Computed values

LDA gives Lu-substituted polar orthorhombic Hf$_{0.5}$Zr$_{0.5}$O$_2$ with Lu on 6.25% of cation sites and 1.56% of the O sites vacant to compensate it (film constrained in plane to the (001) net of the polar phase, biaxially strained by +2%, own lowest-energy orientation, alloy modeled by one Hf$_{15}$Zr$_{15}$Lu$_2$O$_{63}$ SQS) (remark: not checked against measurements) an energy difference from the polar Pca2_1 film, E − E$_{film}$(Pca2_1) of -13.4 meV per formula unit.
r²SCAN+rVV10//rev-vdW-DF2 predicts that solid Nd(C5H4SiMe3)3 (C5H4SiMe3 has SMILES C[Si](C)(C)c1cc[cH-]c1) (molecular solid, SG Pbca, 8 f.u./cell) (remark: the same calculation in rev-vdW-DF2 missed its lab check on differences between like compounds) has a magnitude of the static lattice energy (vibrations neglected) of 149.5 kJ/mol and a heat of sublimation at 298 K (approximated as static energy − 2RT) of 144.6 kJ/mol.
transition-state theory on RPBE//r²SCAN+rVV10 gives the reaction O-H* + InMe3 → O-InMe2* + CH4 (first ligand exchange) on α-cristobalite SiO$_2$(101) with 2.4 OSiMe3 and 2.4 OH per nm² (simulation box cross-sectional area: 1.63 nm2) (remark: r2SCAN+rVV10 missed its lab check on barriers) a common logarithm of the reaction rate in s⁻¹ per open site under 1 Torr of reactant gas at 100 °C of -27.3, a common logarithm of the reaction rate in s⁻¹ per open site under 1 Torr of reactant gas at 200 °C of -21.7, a common logarithm of the reaction rate in s⁻¹ per open site under 1 Torr of reactant gas at 300 °C of -18.1 and a common logarithm of the reaction rate in s⁻¹ per open site under 1 Torr of reactant gas at 400 °C of -15.5.
rev-vdW-DF2 predicts that the reaction AlBr2* → AlBr* + Br* on Mo(110) (remark: this method puts whole depositions too far uphill) has a reaction energy relative to isolated adsorbed species, without coadsorbate interactions of -0.80 eV.
rev-vdW-DF2 gives *MoOI$_3$ → *MoI$_3$ + *O on Mo$_5$Si$_3$(110) (Si-terminated) (remark: this method puts whole depositions too far uphill) a reaction energy relative to isolated adsorbed species, without coadsorbate interactions of -1.33 eV.
PBEsol on HSE06 geometries predicts that the vacancy–Na complex (V$_{\mathrm{Mg}}$–Na$_{\mathrm{Mg}}$) in Mg1 O1 (charge +1, spin 2, about C2v symmetry, nucleus: O with 5 Mg at 2.06 to 2.09 Å, 3.04 Å from the atom with the most spin, mean of 2 alike) has a ¹⁷O Fermi contact term of -3.32 MHz, an axial component of the ¹⁷O hyperfine tensor, (A∥ − A$_{iso}$)/2 of -5.61 MHz, an electric quadrupole interaction constant eQV_zz/h of O-17 of -1.82 MHz and a spin density integrated over the atom's Voronoi cell of 0.243 electrons.
r²SCAN+rVV10 gives the (110) surface of rock salt (Fm-3m) GaN (with water at a chemical potential of -1.5 eV from a free molecule's energy at 0 K, lowest termination found) (remark: not checked against measurements) a surface water coverage of 9.9 H2O per nm².
r²SCAN with half a core hole gives an O atom (neighbours Ga at 1.91 Å (which has 4 O), Zn at 2.02 Å (4 O), Zn at 2.07 Å (4 O), In at 2.21 Å (6 O)) in amorphous indium gallium zinc oxide with an atomic ratio of In:Ga:Zn = 2:1:3 (quenched, defect-free, sample ID 3, 1 eV broadening applied, energy calibrant: measured ZnO peak) (remark: not checked against measurements; a learned potential made the glass) an O K-edge XANES peak height (absolute cross section, peak 1 of 3) of 1.13 Mb, an O K-edge XAS peak cross-section (peak 2 of 3) of 1.22 Mb and a photoabsorption cross-section σ at the 3rd of 3 O K-edge peaks of 1.12 Mb.
B2GP-PLYP-D3(BJ)//ωB97X-D3(BJ) predicts that the gas-phase ion-pair formation e⁻ + LaCp2H → LaCp2⁺ + H⁻ + e⁻ (remark: not checked against measurements) has a reaction threshold energy from thermochemistry at 0 K of 6.91 eV.
HSE06 gives a substitutional K impurity at the Dy site in bixbyite Dy$_2$O$_3$ (Wyckoff 8a site, 6-fold coordinated by O, mean neighbour distance 2.28 Å) (remark: a charge may not be stable) an E$_{ZPL}$ (electron capture, initial charge -1) of 4.40 eV, a Franck–Condon shift for electron capture at charge -1 of 1.18 eV, a ⟨ħω⟩ (e⁻ capture, initial q = -1) of 45 meV, a Huang–Rhys factor S (lower bound, electron capture, q = -1) of 26.2, a classical CC-diagram barrier to nonradiative electron trapping by a defect of charge -1 of 2.20 eV and a luminescence band maximum for radiative capture of an electron by the defect with charge -1 of 3.22 eV.
ωB97M-V/SMD//B3LYP-D4 predicts that the aqueous cleavage of the Ti-O bond of TiF3-OTi(OH)3 (a cluster model of TiO2) by HCl (3 further explicit waters, etchant at 1 mol/L, its parts already together, a path on which the metal first binds the new group) (remark: this method missed its lab check; includes the metal's uptake of water; the metal may hold too few waters; forms with a further bridge, which can be much lower, were left out) has a relative Gibbs energy of the pre-reactive complex (25 °C, separated reactants as zero) of -55.8 kJ/mol, a Gibbs energy of activation Δ‡G for TS1 measured from the isolated reactants (formation of the Ti-Cl bond, 25 °C) of -34.3 kJ/mol, a ΔG of the first intermediate (bond unbroken, new non-aqua ligand on the metal) vs. separated reactants at 25 °C of -66.5 kJ/mol, a relative free energy of the second transition structure (H transfer) at 25 °C, with the sum of the isolated reactants set to zero of -10.4 kJ/mol and a Gibbs free energy change from the isolated reactants to transition state 3 (titanium–oxygen bond scission) at 25 °C of -3.7 kJ/mol.
r²SCAN on r²SCAN+rVV10 geometries predicts that intact adsorbed Zr(NEtMe)4 on non-crystalline Al$_2$O$_3$ carrying 7.2 OH per nm² of surface (0.45 nm⁻² coverage) (remark: one small patch, and a learned potential made the glass; the surface is metastable, as it has a lower form; at best metastable, as a reacted form is lower; a bond of the surface opens) has an adsorption-induced vacuum level shift ΔE$_{vac}$ (relative to the surface without adsorbate) of -0.50 eV.